When ordered Sn0.375Ge0.25Si0.375 (No. 156) (under 1 GPa) is calculated with HSE06, the calculated band gap is 0.0 eV.